Simulation summary

Q: What does HSE06 give for Br₈Li₃Pa in R-3m?
A: The calculated least direct gap is 2.61 eV, the calculated band gap with spin-orbit coupling is 2.36 eV and the calculated least direct gap with spin-orbit coupling is 2.37 eV.